First-principles data

Sn6CuY2 (010) [Cmmm] / DFT-r2SCAN / surface energy σ 0.82 J m⁻²
Sc2Ir3Al [Cmmm], (111) surface / DFT-r2SCAN / surface energy σ 2.27 J m⁻²